First-principles data

Formula; Space group; Case; Theory; Result
La2MoO6; I-42m, tetragonal; at 12 GPa; GGA-PBEsol; median photon energy of the optical transitions 7.757 eV
PtC2O4; P21/c, monoclinic; -; rev-vdW-DF2; median photon energy of the optical transitions 5.771 eV
stannite Cu2ZnGeS4; I-42m; -; SOGGA; median photon energy of the optical transitions 4.278 eV
AgInTe2; Pca21, orthorhombic; -; B1WC; median photon energy of the optical transitions 3.715 eV
CaZrO3; Amm2, orthorhombic; on the lattice of PbZrO3; HSE06+BSE; median photon energy of the optical transitions 7.347 eV
Cd2Zn2Se3Te; P3m1; -; r²SCAN; median photon energy of the optical transitions 5.122 eV
Na2BeGeP2; P3m1; on the lattice of Na2BeGeAs2; GGA-PBEsol; median photon energy of the optical transitions 3.278 eV
BiTaO4; I41/amd, tetragonal; -; GGA-PBEsol; median photon energy of the optical transitions 6.787 eV
MgLi2SiSe4; I-42m; -; HSE06+BSE; median photon energy of the optical transitions 6.115 eV
GeSnO3; Pm-3m; -; rev-vdW-DF2+U; median photon energy of the optical transitions 4.447 eV
CaMoO4; P4/nbm; -; r²SCAN; median photon energy of the optical transitions 7.690 eV
NaGaTe2; P-4m2, tetragonal; -0.5% biaxial strain in the (001) plane; r²SCAN; "median photon energy of the optical transitions 4.695 eV; strain-induced change in total energy 0.351 meV atom⁻¹; avg. in-plane stress (+ = tension) -0.279 GPa"
CuCNS; P63mc, hexagonal; -; HSE06+BSE; median photon energy of the optical transitions 5.391 eV
AlB4N5; Imm2, orthorhombic; -; r²SCAN; median photon energy of the optical transitions 12.04 eV
SnTe; Pnma, orthorhombic; -; LDA; median photon energy of the optical transitions 2.012 eV
SrPb2Te3; P-3m1, trigonal; -; HSE06+BSE; median photon energy of the optical transitions 2.965 eV